First-principles data

Ir2InPb [#123], lattice parameters set to Ir2InGa values by GGA-PBEsol (remark: without LO-TO splitting) → highest zone-center phonon 237 cm-1
CoNiCuGa2 [#156] by GGA-PBEsol → elastic constant C33 303.3 GPa, elastic constant C44 43.08 GPa, Poisson's ratio (Hill average) 0.340, longitudinal speed of sound in a polycrystal 5.268 km/s, transverse speed of sound in a polycrystal 2.593 km/s, elastic Debye temperature 369.2 K
Ba2ZrSnO6 [Fm-3m] by r²SCAN (remark: doubtful: two programs disagree under PBEsol) → lowest optical phonon at the zone centre (negative if imaginary) 78.83 cm⁻¹
Al3B2As5 [#44] by GGA-PBEsol → bulk modulus 90 GPa